- otherwise H-covered Si(001)-2×1, band of the wag of BH2 bonded to Ge and Si (mixed with the bend of SiH bonded to B and two Si; the higher in wavenumber of 2 such; one mode per cell) at the reacting site after the step BH3(g) → BH2* + H* (at the two atoms of one dimer (bare Si and bare Ge)), 2.4 nm² cell: rev-vdW-DF2 (remark: not checked against measurements; the product may have lower forms) I<sub>IR</sub> per cell (E ⊥ surface) 2.9 km/mol